DFT results

formula	space group	case	method	energy relative to the Pc order with 38% unlike pairs [meV/atom]
tantalum niobium phosphide TaNbP2	#5	ordered, space group C2	PBEsol	-0.152